| formula | symmetry | system | theory | result |
|---|---|---|---|---|
| AlCuPt₄(001) slab | P2/m, No. 10 | - | DFT-r2SCAN | surface energy 1.05 J/m2 |
| NbSeS | P321 | - | rev-vdW-DF2 | density 5.30 g/cm³; energy above competing phases 43 meV/atom; states at Fermi level 0.90 per eV per atom |
| Zr2Sb | P63/mmc | - | DFT-r2SCAN | density 7.64 g/cm³; energy above competing phases 171 meV/atom; cohesive energy 5.20 eV/atom; states at Fermi level 1.07 per eV per atom |
| Nb₃Ta₄Te₁₄ | Ama2, No. 40 | - | r2SCAN+rVV10 | barrier to sliding 0.38 meV/Å²; barrier to sliding, at the harder gap if there are two 0.38 meV/Å² |
| CuAgO₂(100) slab | C2/m, No. 12 | - | r2SCAN+U+rVV10 | work function 5.98 eV |
| Sc2Ni3Ga | P63/mmc | - | DFT-PBEsol | formation energy -0.64 eV/atom |
| In₂O₃(123̄2) slab | R3̄, No. 148 | - | DFT-r2SCAN | surface energy 1.35 J/m2 |
| Hf4Ge4Si4H | Cm | no spin | DFT-r2SCAN | formation energy -0.38 eV/atom |
| PoO2 | Fm-3m | - | DFT-HSE06 | theoretical band gap 2.58 eV |
| Sr₃Sb₂O | P6̄2m, No. 189 | - | HSE06 with spin-orbit coupling | narrowing of HSE06's band gap by spin-orbit coupling 0.20 eV |
| Lu8YAl7O24 | P-1 | - | PBE0 | net magnetic moment 0.00 μB/atom |
| ReNaO₄ | I4₁/a, No. 88 | - | r2SCAN+rVV10 | volume 13.3 Å³/atom |
| MoB(112) slab | I4₁/amd, No. 141 | - | DFT-r2SCAN | work function 4.76 eV |
| InCs₁₉As₄S₁₆F₈ | Amm2, No. 38 | - | DFT-r2SCAN | formation energy -1.57 eV/atom |
| Sc7IrMo8O32 | C2/m | - | r2SCAN+U | largest atomic moment 0.57 μB; magnetisation 0.00 T; lead of parallel spins over the best other order -3 meV per magnetic atom |
| Ni₈GeSi₇(101̄) slab | P1̄, No. 2 | spin polarisation off | DFT-r2SCAN | work function 4.64 eV |